Computed values

1. ordered CaMg1.5Zn0.5(10-10) surface (P6_3/mmc), 10.6 Å slab: r²SCAN calculated E_gap 0.0 eV
2. CuY3O(100) surface (Cmcm), 3.6 Å slab: HSE calculated E_gap 0.0 eV